Computed values

With DFT-r2SCAN, we obtain for Ni2ScAs2 in P4/nmm a calculated density of 6.92 g/cm^3, a formation energy with respect to competing phases of 122 meV atom⁻¹, a cohesive energy Ec of 4.48 eV/atom and an electronic density of states at the Fermi level N(EF) of 0.57 per eV per atom.